With PBEsol, we obtain for YScAg₄ (C2/m, No. 12) (+1% biaxial strain in the (010) plane) a calculated E_gap of 0.0 eV.